{"formula": "interstitial Al at the (11-21) twin boundary in WC-type TaN", "case": "one solute atom per 0.66 nm²", "xc": "RPBE", "remark": "not checked against measurements", "segregation energy at the most stable site, relative to an interstitial site in bulk TaN (negative = favourable) [eV]": -5.90}